Computed values

formula & space group & system & method & remark & result \\
\hline
triclinic selenium monosulfide & P1 & +3% biaxial strain in the (010) plane, other dimensions held & rVV10 & doubtful: it relaxed to a cell whose proportions differ from the given one's by over 8% & elastic strain energy 10.91 meV/atom; average in-plane stress (σ$_{xx}$ + σ$_{yy}$)/2 (tensile > 0) 2.162 GPa \\
monoclinic Ga$_3$Al$_2$N$_4$P & Cm & +1% biaxial strain in the (010) plane & r²SCAN & - & elastic strain energy 2.835 meV/atom; average in-plane stress (σ$_{xx}$ + σ$_{yy}$)/2 (tensile > 0) 3.626 GPa \\
γ-magnesium orthogermanate & - & +2% biaxial strain in the (001) plane & PBEsol & - & elastic strain energy 7.035 meV/atom; average in-plane stress (σ$_{xx}$ + σ$_{yy}$)/2 (tensile > 0) 5.421 GPa \\
HfSiO4 & I41/amd & +2% biaxial strain in the (110) plane & LDA & - & elastic strain energy 8.530 meV/atom; average in-plane stress (σ$_{xx}$ + σ$_{yy}$)/2 (tensile > 0) 6.783 GPa \\
Ag3CuIn2 & Pm & +2.25% shear strain between [001] and [010] & PET-OMat-S (machine-learned potential) & - & elastic strain energy 0.594 meV/atom; shear stress τ 0.422 GPa \\
chalcopyrite zinc tin arsenide & I$\bar{4}$2d & -0.5% biaxial strain in the (001) plane & PBEsol & - & elastic strain energy 0.340 meV/atom; average in-plane stress (σ$_{xx}$ + σ$_{yy}$)/2 (tensile > 0) -0.445 GPa \\
tetragonal Ta$_2$Si$_3$C$_4$Ge & I$\bar{4}$m2 & -3% biaxial strain in the (110) plane & MS-PBEl & doubtful & elastic strain energy 18.23 meV/atom \\
monoclinic CdHg$_3$O$_4$ & Pm & +2% biaxial strain in the (010) plane & rVV10 & - & elastic strain energy 4.503 meV/atom; average in-plane stress (σ$_{xx}$ + σ$_{yy}$)/2 (tensile > 0) 2.078 GPa \\
anatase titanium dioxide & - & +2% biaxial strain in the (100) plane, other dimensions held & PBEsol & - & elastic strain energy 10.60 meV/atom; average in-plane stress (σ$_{xx}$ + σ$_{yy}$)/2 (tensile > 0) 7.564 GPa \\
Cs2SeI4 & I4/mmm & +1.2% biaxial strain in the (001) plane & PBEsol & - & elastic strain energy 0.514 meV/atom; average in-plane stress (σ$_{xx}$ + σ$_{yy}$)/2 (tensile > 0) 0.134 GPa \\
wurtzite magnesium telluride & - & -1.5% biaxial strain in the (0001) plane & PET-MAD-S 1.6 (machine-learned potential) & - & elastic strain energy 2.911 meV/atom; average in-plane stress (σ$_{xx}$ + σ$_{yy}$)/2 (tensile > 0) -0.899 GPa \\
trigonal Cd$_3$Hg$_3$Se$_5$Te & P3m1 & -1.5% biaxial strain in the (10-10) plane, other dimensions held & Stillinger-Weber (force field) & - & elastic strain energy 4.834 meV/atom; average in-plane stress (σ$_{xx}$ + σ$_{yy}$)/2 (tensile > 0) -1.837 GPa \\
rhombohedral CNH$_6$F & R3m & +1.5% biaxial strain in the (0001) plane, other dimensions held & PBEsol+D3(BJ) & - & elastic strain energy 0.871 meV/atom; average in-plane stress (σ$_{xx}$ + σ$_{yy}$)/2 (tensile > 0) 1.113 GPa \\
orthorhombic Li$_4$CuNBrCl & Imm2 & +1% biaxial strain in the (010) plane, other dimensions held & PET-OMat-S+D3(BJ) (machine-learned potential) & - & elastic strain energy 1.411 meV/atom; average in-plane stress (σ$_{xx}$ + σ$_{yy}$)/2 (tensile > 0) 1.377 GPa \\
monoclinic Mg$_2$Hg$_4$Se$_5$S & Cm & -0.75% biaxial strain in the (100) plane & BEEF-vdW & - & elastic strain energy 0.610 meV/atom; average in-plane stress (σ$_{xx}$ + σ$_{yy}$)/2 (tensile > 0) -0.433 GPa \\
HP-clinoenstatite magnesium metasilicate & - & -1.5% biaxial strain in the (001) plane & PET-OMat-S (machine-learned potential) & - & elastic strain energy 2.910 meV/atom; average in-plane stress (σ$_{xx}$ + σ$_{yy}$)/2 (tensile > 0) -3.084 GPa \\
Ga3Al2P2Sb3 & R3m & +4.5% shear strain between [11-20] and [1-100] & r²SCAN & - & elastic strain energy 6.998 meV/atom; shear stress τ 1.967 GPa \\
tetragonal Cu$_2$ZnGeTe$_4$ & I$\bar{4}$ & +2% uniaxial strain along [100] & r²SCAN & - & elastic strain energy 1.640 meV/atom; axial stress under uniaxial loading (tensile positive) 0.979 GPa \\
tetragonal Pb$_4$SSe$_2$Te & P4/mmm & -0.5% biaxial strain in the (001) plane & r²SCAN & - & elastic strain energy 0.650 meV/atom; average in-plane stress (σ$_{xx}$ + σ$_{yy}$)/2 (tensile > 0) -0.698 GPa \\
orthorhombic GaAlAsSb & Pmm2 & -1.5% biaxial strain in the (001) plane, other dimensions held & LAK & - & elastic strain energy 4.703 meV/atom; average in-plane stress (σ$_{xx}$ + σ$_{yy}$)/2 (tensile > 0) -2.080 GPa \\
tetragonal InAlN$_2$ & I$\bar{4}$2d & -1.5% uniaxial strain along [001] & PBEsol & - & elastic strain energy 1.083 meV/atom; axial stress under uniaxial loading (tensile positive) -1.686 GPa \\
trigonal LaHfNbO$_6$ & P$\bar{3}$1c & -1% biaxial strain in the (0001) plane & PBEsol & - & elastic strain energy 2.580 meV/atom; average in-plane stress (σ$_{xx}$ + σ$_{yy}$)/2 (tensile > 0) -2.953 GPa \\
tetragonal copper aluminum diselenide & P4$_2$/m & +1.5% biaxial strain in the (001) plane & r2SCAN+rVV10 & - & elastic strain energy 1.291 meV/atom; average in-plane stress (σ$_{xx}$ + σ$_{yy}$)/2 (tensile > 0) 0.521 GPa \\
tetragonal SrCuTeF & P4/nmm & +2.4% uniaxial strain along [100] & LDA & - & elastic strain energy 2.922 meV/atom; axial stress under uniaxial loading (tensile positive) 2.136 GPa \\